Computed values

[r²SCAN ΔSCF on r²SCAN+rVV10 geometries] Si(111)-2×2 with adatoms plus rest atoms, clean, C atom (in CH3In; bonded to 3 H and In) of reacted InMe3 (split into CH3In (on Si) and 2 × CH3 (on Si)), 0.65 nm⁻² coverage (remark: not checked against measurements; the real surface's full reconstruction is left out; other products may be lower): ΔBE(C 1s) vs. C bonded to 3 H and In in InMe3(g) = -1.23 eV, ΔBE_initial(C 1s) vs. C bonded to 3 H and In in gas-phase InMe3 = 0.65 eV, final-state (screening) part of the C 1s shift relative to C bonded to 3 H and In in gaseous InMe3 = -1.88 eV
[PBEsol] Sr-substituted polar orthorhombic Hf0.5Zr0.5O2 with Sr on 3.12% of cation sites and 1.56% of the O sites vacant to compensate it, uniform switching through the tetragonal structure, (001) film, ε_biax = +1%, one quasirandom Zr16Hf15SrO63 cell (remark: the same calculation in r2SCAN+rVV10 missed its lab check; real films switch at far lower fields): intrinsic coercive field from the maximum slope of the switching path, forward = 11.0 MV/cm, ideal coercive field from the steepest point of the switching energy profile, backward = 7.9 MV/cm
[r²SCAN+rVV10] clean Pt(111), reaction TiCl3* → TiCl2* + Cl* (further dissociation; following TiCl4 → TiCl3* + Cl*; the grafted Ti is bonded to three Pt of the surface), periodic surface cell, 1.07 nm² (remark: its electronic state is in doubt; the saddle covers only part of the step; the saddle may be that of another motion): ZPVE correction to the activation barrier = 0.00 eV
[HSE06] corundum (Al2O3), Te(O) defect, M_tot = 1 μ_B at q = +3, M_tot = 0 μ_B at q = +2, metastable state at q = +3 (remark: one charge is never the lowest (negative U); such values missed their lab check): reorganization energy in charge state +3, from the optimized geometry of charge state +2 = 1.24 eV, Huang–Rhys factor for lattice relaxation after the charge-state change +2 → +3, evaluated in charge state +3 = 26, ħΩ (charge +3, +3/+2 configuration coordinate) = 38 meV, reorganization energy in charge state +2, from the optimized geometry of charge state +3 = 1.40 eV, Huang–Rhys factor for lattice relaxation after the charge-state change +3 → +2, evaluated in charge state +2 = 29, ħΩ (charge +2, +3/+2 configuration coordinate) = 40 meV
[HSE06 ΔSCF on r²SCAN+rVV10 geometries] amorphous HfO2 bearing 6.7 OH groups per square nanometer, N atom (bonded to H, and to O and 2 Hf of the surface) of intact adsorbed NH, 0.84 nm⁻² coverage (remark: not checked against measurements; one small patch, and a learned potential made the glass; a bond of the surface opens): nitrogen 1s core-electron binding energy shift (ΔCEBE) from N bonded to 3 H in gaseous NH3 = -2.05 eV
[optB88-vdW//rev-vdW-DF2] CH2CH* dissociation into CH2* and CH* on the Si/Ti-terminated Ti5Si3(0001) surface (remark: not checked against measurements; the program warned about an electronic state): reaction energy for separately adsorbed reactants and products = -0.46 eV
[harmonic transition-state theory on r²SCAN+rVV10//rev-vdW-DF2] surface reaction WF6(ads) + H(ads) → WF5(ads) + HF(ads) on W(110) (remark: the same calculation in rev-vdW-DF2 missed its lab check on barriers; only an estimate, as no saddle converged; further bonds break past the saddle): log10 of the site-normalized backward rate constant in s⁻¹ at unit coverages, 300 °C = 2.8
[r²SCAN+rVV10] H-covered AlN(000-1), neutral Sb atom on N's site, H on three top atoms in four, 1.00 nm² cell (remark: includes a rearrangement of the surface): mean length of the Sb atom's bonds to the host (in the top atomic layer (a covered site)) = 2.76 Å, mean length of the Sb atom's bonds to the host (in the top atomic layer (a threefold site)) = 2.63 Å, mean length of the Sb atom's bonds to the host (in the third atomic layer) = 2.41 Å, mean length of the Sb atom's bonds to the host (in the fifth atomic layer) = 2.39 Å